DFT results

formula, symmetry, functional, result
Sc-Pd-Au compound ScPdAu, I4mm, r²SCAN, interband ε2 (3 eV) 12; interband ε2 (5 eV) 11
KYCu₂Sb₂ (potassium yttrium copper antimonide), P-3m1, r²SCAN+rVV10, interband ε2 (0.5 eV) 1.3; interband ε2 (0.75 eV) 0.23; interband ε2 (1 eV) 0.94; interband ε2 (1.25 eV) 2.9; interband ε2 (1.5 eV) 5.5; interband ε2 (2 eV) 15